DFT results

Crystal & Space group & Case & Functional & Remark & Result \\
\hline
monoclinic ZrO$_2$ & P2$_1$/c & Fe on the Zr site ($\mathrm{Fe_{Zr}}$), M$_{tot}$ = 4 μ_B at q = 0, M$_{tot}$ = 5 μ_B at q = -1 & HISS & the spin is unsure; such values missed their lab check & FWHM at 0 K of the luminescence from electron capture by a centre of charge 0 0.65 eV \\
the reaction Si3H8* → SiH3SiHSiH3* + H* on Si-terminated tetragonal MoSi2(112) precovered with 3.6 (Cp) per nm² & - & 1.65 nm² cell & rev-vdW-DF2 & this method missed its lab check on clean surfaces' barriers; the barrier may be too high, as the path starts above the reactants' lowest state; the layer rearranges into a higher form than its reference, and a lower one may exist; the search may have missed a lower arrangement of the layer; the clean surface's cell may differ in width & ΔE$_a$,app (covered − clean), with gas-phase reference states 1.10 eV \\
Mo(CH$_2$CHCH$_2$)$_4$ + SiH$_2$Cl$_2$ → Mo(CH$_2$CHCH$_2$)$_3$Cl + SiH$_2$ClCH$_2$CHCH$_2$ (gas-phase ligand exchange) & - & - & PBE0-D3(BJ)//ωB97X-D3(BJ) & not checked against measurements; part of the path wasn't followed, so the barrier may be higher & 298 K activation enthalpy for the singlet channel measured from the separated-reactant asymptote 106.2 kJ/mol \\
Ta$_3$N$_5$ & Cmcm & Sc on the Ta site ($\mathrm{Sc_{Ta}}$), at the 4c site, 6-fold coordinated by nitrogen (mean distance 2.08 Å), scandium and tantalum chemical potentials of -3.73 and -1.68 eV with the elements taken as zero & r2SCAN with HSE06 band edges & a lower state may be missing; not checked against measurements & formation energy at the VBM for charge state +4 0.91 eV; formation energy at the VBM for charge state -2 4.71 eV; E$_{form}$ (E$_F$ at midgap) 2.44 eV \\
rutile TiO2 with 1 Ga for Ti and 1 interstitial Li in 16 formula units & - & lowest arrangement found, stress-free, space group Cm, the ideal rutile cell's axes a ≤ b, single domain at 0 K and fixed strain & LDA & the same calculation in r2SCAN+rVV10 missed its lab check; the rutile cell can't hold a distortion that may lower it; undoped rutile TiO2 comes out much too soft & lowest principal static k-value 79.6; second-largest eigenvalue of the total (electronic + ionic) dielectric tensor 95.9; ε$_{static}$ (largest eigenvalue) 137 \\
gaseous GeCl2(OH)2 & - & - & ωB97X-D3(BJ) & - & electric dipole moment 0.75 D \\
gas-phase dissociative ionization e⁻ + InCp3 → InCp2 + Cp⁺ + 2 e⁻ & - & - & PBE0-D3(BJ)//ωB97X-D3(BJ) & not checked against measurements & thermochemical onset at 0 K 10.26 eV \\
amorphous InGaO_x (In/Ga = 3/1) & - & O atom (bonded to 4 In; 2.83 Å from the defect) at an O vacancy holding one H (charge +1; as H on metal; the missing O was bonded to 4 In; nearest metals In at 1.9 Å, In at 2.3 Å, In at 2.6 Å, In at 2.8 Å and In at 3.3 Å) & HSE06 on r2SCAN geometries & such values missed their lab check; a learned potential made the glass; the sign means little, as η is near 1 & ¹⁷O NMR quadrupolar coupling parameter C_Q 3.52 MHz \\
AbbA-BccB-CbbC-AccA-stacked 4-layer GaS & - & sites labeled bottom to top, uppercase for anions and lowercase for cations & HSE06 on r2SCAN+rVV10 geometries & not checked against measurements & ΔV (electrostatic potential averaged over atomic sites, layer 2 − layer 1, counted from the bottom) 0.2 mV; ΔV (electrostatic potential averaged over atomic sites, layer 3 − layer 2, counted from the bottom) 0.0 mV; ΔV (electrostatic potential averaged over atomic sites, layer 4 − layer 3, counted from the bottom) -0.2 mV \\
surface formed by adsorbing 0.9 N per nm² on clean NiSi(010) (Miller indices in the Pnma cell whose shortest axis is b) & - & removal of one surface atom as Ni(g), in-plane supercell area: 1.13 nm2 & rev-vdW-DF2//r2SCAN+rVV10 & not checked against measurements; a rebuilt layer, which a real surface needn't reach; an upper bound; the starting surface has a lower form & E$_{rem}$, lowest value among the sites found, any ligands sourced from the surface 6.16 eV \\
interstitial oxygen near the interface between HfSiO$_4$ and Si(001) & - & interface 2, HfSiO$_4$ against the lower (001) face of Si, 0.5 Å into the Si, bonded to 3 Si when charged +2, to 2 Si when charged -2 & HISS & one site in one model; shallow levels aren't counted & q for all E$_F$ within the Si band gap 0.00 e \\
Sb interstitial in amorphous SiBCN with an H content of 8% & - & charge state +2, E$_F$ at midgap, averaged over the lowest-energy site of each cell & PBEsol on r2SCAN geometries & not checked against measurements; the glass is a bond-switching model; the guest binds to a flaw of the glass in some cells; charge or spin leaves the guest in some cells; the glass settled further in some cells; this method may prefer other sites & solution energy relative to bulk Sb 2.52 eV; solution energy referenced to the isolated Sb atom -0.58 eV \\
CHNC(CH3)NCH adsorbed on Al/Ru-terminated RuAl(110) & - & - & rev-vdW-DF2 & some starts fell apart, so it may be short-lived & shortest adsorbate-to-substrate C–Ru bond distance 2.06 angstrom; shortest adsorbate-to-substrate N–Al bond distance 1.92 angstrom; shortest adsorbate-to-substrate N–Ru bond distance 2.05 angstrom; r$_{max}$(C–N), adsorbate-internal bonds 1.41 angstrom; d(C–C) in the adsorbate 1.49 angstrom \\
α-Ga$_2$O$_3$ & R$\bar{3}$c & Al interstitial defect ($\mathrm{Al_{i}}$), defect charge of +3 & r2SCAN + T-matrix & not checked against measurements; the defect's scattering is probably a little low; a charged defect's resonance can depend on the cell's size & ν$_{res}$, lowest resonant scattering frequency of phonons, sharp or broad, from phase shifts 3.2 THz \\
hydroxylated α-cristobalite SiO$_2$(101) (single silanols, 4.9 OH/nm²) & - & band of the rock of CH3 bonded to C (mixed with the C-C stretch of CH3 bonded to C; symmetric N-C stretch of CH2 bonded to C and N; the 3rd highest in wavenumber of 7 such; one mode per cell) at the reacting site after the step O-H* + Hf(NEt2)4 → O-Hf(NEt2)3* + HNEt2, slab model with a cell area of 1.6 nm² & r2SCAN+rVV10 & the product may have lower forms & weight of the assigned motion in the band 23 % \\
reaction Ir(MeCp)(cod)* → Ir(cyclo[CCH2CH2CHCHCH2CH2CH])(MeCp)* + H* on Ir(111) precovered with 7.4 O per nm² & - & 1.61 nm² cell, cod: 1,5-cyclooctadiene & optB88-vdW//rev-vdW-DF2 & the same calculation in rev-vdW-DF2 missed its lab check on clean surfaces' barriers; any barrier to entering the layer is left out & energy of the activated complex relative to the reactant in the gas phase -0.09 eV \\
SiMe3Cl adsorbed on hydroxylated α-Al2O3(0001), with 5.1 terminal OH and 5.1 bridging OH per nm² & - & coverage 0.73 per nm², reacted: split into SiC3H9 (on O) and Cl (on Al), 1 Si-Cl bond opened & HSE06-D3//r2SCAN+rVV10 & not checked against measurements; other products may be lower & E$_{ads}$ for reactive adsorption from the gas phase (negative if exothermic) -1.58 eV \\
interstitial O near the interface of orthorhombic Hf0.5Zr0.5O2(100) on amorphous SiO2 & - & 3.0 Å into the orthorhombic Hf0.5Zr0.5O2 from interface 2, bonded to 1 Hf + 2 Zr at charge +1, bonded to 1 Hf + 2 Zr at charge -2 & HISS & one site in one model; the defect moves or rebonds away from this site; its depth differs with its charge; the same calculation in HSE06 missed its lab check & effective correlation energy U (negative for negative-U behavior), charge state -1 -1.43 eV \\
elementary step SiH$_2$I$_2$* → SiHI$_2$* + H* on δ-phase Ni$_2$Si(100) in the b < a < c axis setting (Ni termination) with Cl pre-adsorbed at 5.7 per nm² & - & periodic surface cell of 1.05 square nanometres & rev-vdW-DF2 & - & transition-state Si–H bond length for the bond being broken 1.80 angstrom; imaginary frequency of the transition state (magnitude, rigid slab) 227 cm-1; Bader charge on the adsorbate in the transition state (net) 0.17 e; ZPE difference between transition state and initial state -0.05 eV \\
InAs & F$\bar{4}$3m & stretched equally in all directions within (100), thickness unconstrained & r2SCAN & not checked against measurements & theoretical biaxial strength at the first true-stress peak 8.58 GPa; in-plane equibiaxial strain ΔL/L$_0$ at the stress peak 20 %; σ$_{ideal}$/M$_{biaxial}$ 0.109 \\
SiH$_2$Cl$_2$(a) → SiH$_2$Cl(a) + Cl(a) on Si-terminated Mo$_3$Si(110) predosed to a coverage of 7.4 Br atoms/nm² & - & periodic surface cell of 1.35 square nanometres & r2SCAN+rVV10//rev-vdW-DF2 & not checked against measurements & ΔE$_{rxn}$ (species adsorbed separately) 1.26 eV \\
H adatom on CH$_3$CH(CH$_3$)O-precovered, Al-terminated Al$_3$Ti(110) (3.6 CH$_3$CH(CH$_3$)O per nm²) & - & periodic surface cell of 1.4 square nanometres & r2SCAN+rVV10//rev-vdW-DF2 & the same calculation in rev-vdW-DF2 missed its lab check on clean surfaces & energy of formation from H$_2$(g) -0.38 eV; E$_{ads}$ − E$_{ads}$(clean surface), positive if weaker -0.20 eV \\
reaction Si(OH)$_3$-H + OH⁻ in water with N(CH$_3$)$_4$⁺, breaking the Si-H bond & - & 3 more waters included explicitly, 1 mol dm⁻³ etchant with its components already associated, proceeds associatively & LC-ωPBE-D3(BJ)/SMD//B3LYP-D4 & this method missed its lab check; B3LYP-D4 and ωB97M-V disagree, so the saddle may be misplaced & maximum Gibbs energy rise from the reactants or any minimum to a later transition state at 25 °C 55.6 kJ/mol; per-bond log10 TST rate (rate in s⁻¹) for 1 M preassociated etchant at T = 25 °C 3.1 \\
O$_2$ on the GaN(10$\bar{1}$0) surface, terminated by F on the outermost Ga and H on the outermost N, one per atom & - & coverage 1.01 per nm², reacted: split into NOH (with NH from the surface, unbound) and O (on Ga), 1 O-O bond opened & RPBE-D3//r2SCAN+rVV10 & not checked against measurements; other products may be lower & E$_{ads}$ for reactive adsorption from the gas phase (negative if exothermic) -0.99 eV \\
cubic SrTiO$_3$ (Pm-3m) doped with F on 1.23% of the O sites (6.2×10²⁰ cm⁻³) & - & periodically doped with neutral impurities, r2SCAN cell parameters from before doping, excluding SOC & LAK on r2SCAN geometries & not checked against measurements; forms that distort the whole host were lower & scattering potential of the dopant for conduction electrons (product of cell volume and r.m.s. matrix element, wave vector change 0.54 Å⁻¹, 0.04 eV from the band edge) 6 eV Å³ \\
ZnS & F$\bar{4}$3m & (111)[11$\bar{2}$] shear loading, all other σ$_{ij}$ = 0 & r2SCAN & - & relative change in shear-plane spacing at 1.4% shear strain 0.0 %; relative change in shear-plane spacing at 3.5% shear strain 0.0 %; relative change in shear-plane spacing at 7% shear strain 0.0 %; relative change in shear-plane spacing at 10.5% shear strain -0.1 %; relative change in shear-plane spacing at 14% shear strain -0.2 %; relative change in shear-plane spacing at 17.5% shear strain -0.3 % \\
4H-SiC & - & pair made of Cl on the C site and Sc on the Si site ($\mathrm{Cl_{C}}$–$\mathrm{Sc_{Si}}$), 4H host, defect with charge 0 and Cs point-group symmetry & HSE06 at r2SCAN's lattice & - & mean Cl–Si distance over 2 neighbors of the defect Cl atom in a 96-site cell with one k-point 2.247 angstrom \\
RhSi & Pnma & Nb diffusion via vacancies, at a Rh lattice site with a paired Rh vacancy, cell axes ordered b < a < c & r2SCAN & not checked against measurements; may not be converged with the cell's size & solute–vacancy binding enthalpy at 0 K (positive when the pair is bound) 0.32 eV \\
interstitial oxygen near the interface between SiO$_2$ and Si(111) & - & 0.5 Å deep in the Si from interface 2, bonds to 2 Si at charge 0 vs. 2 Si at charge -2 & HISS & one site in one model; one charge is only metastable; its depth differs with its charge; the same calculation in HSE06 missed its lab check & E(0/-2) − E$_V$, with E$_V$ of Si 3.04 eV \\
CoSi$_2$(111) with an Si-Co-Si surface trilayer, originally bare, with an adsorbed Br density of 8.2 atoms nm⁻² & - & reaction Br(g) → Br(surface), in-plane supercell area: 1.10 nm2 & rev-vdW-DF2//r2SCAN+rVV10 & not checked against measurements & average reaction energy from zero to this coverage -2.93 eV \\
protolytic cleavage of a ligand from TaI$_5$ by HN(CH$_3$)$_2$ yielding Ta(N(CH$_3$)$_2$)I4 and HI in the gas phase & - & - & transition-state theory with Eckart tunneling on ωB97M-V//ωB97X-D3(BJ) & this method missed its lab check on rates; part of the path wasn't followed, so the barrier may be higher & decadic logarithm of the fraction of reactive collisions in the infinite-pressure limit at 100 °C -8.4; decadic logarithm of the fraction of reactive collisions in the infinite-pressure limit at 200 °C -7.9; decadic logarithm of the fraction of reactive collisions in the infinite-pressure limit at 300 °C -7.6; decadic logarithm of the fraction of reactive collisions in the infinite-pressure limit at 400 °C -7.3 \\
the gas-phase ligand exchange NbH3Cp2 + AlH3 → NbH4Cp + AlH2Cp & - & - & PBE0-D3(BJ)//ωB97X-D3(BJ) & not checked against measurements & 298 K enthalpy of the transition structure for elementary step 1 of 2 on the singlet PES relative to infinitely separated reactants 59.7 kJ/mol \\